Task: estimate the PBEsol + Boltzmann transport with a constant mean free path result for RbAu5 (P6/mmm) (r2SCAN structure) (remark: the same calculation in r2SCAN missed its lab check).
Answer: Hall carrier concentration nH at 295 K (from the magnitude of the mean RH) 3.49 ×10²² cm⁻³ and μ_Hall/ℓ (T = 295 K, MFP ℓ in nm) 0.927 cm²/Vs

Task: estimate the r2SCAN meta-GGA result for a Ga atom (bonded to 5 O; 3.57 Å from the defect) at interstitial H (charge -1; as a hydroxyl; nearest metals Ga at 2.5 Å, In at 2.6 Å, Ga at 2.7 Å, Ga at 3.0 Å and Ga at 3.1 Å) in a-In-Ga-O (cation ratio In:Ga = 1:5) (remark: not checked against measurements; a learned potential made the glass; metals trap two of the electrons, and in HSE06 such forms are almost never as stable as charge +1; without the cell's charged background, about 0.2 eV higher per unit of positive charge; with the core hole its sign may differ).
Answer: initial-state gallium 1s core-electron binding energy minus its mean value in the film without defects -0.27 eV and Ga 1s binding energy shift without final-state effects, relative to the same atom in the absence of the defect -0.14 eV

Task: estimate the rev-vdW-DF2 result for the reaction Al(CH3)Cl2* → AlCl2* + CH3* on Al-terminated θ-CuAl2(001) (remark: this method puts whole depositions too far uphill).
Answer: reaction energy for separately adsorbed reactants and products 0.22 eV

Q: What does scalar-relativistic Hartree-Fock give for the chlorine–zinc neutral-atom pair in isolation (lowest-energy state found, with respect to the isolated atoms) (remark: not checked against measurements)?
A: The interatomic potential energy U(r) at r = 1.8 Å is -0.386 eV and the interatomic potential energy U(r) at r = 2 Å is -1.676 eV.